Simulation summary

crystal & system & method & remark & PL band width W(0 K) for electron capture by the 0 state [eV] \\
\hline
baddeleyite-type HfO2 & sodium at the hafnium position, net spin 1 μB at charge 0 and 0 μB at charge -1, in a metastable form at charge 0 & HISS & such values missed their lab check & 0.58 \\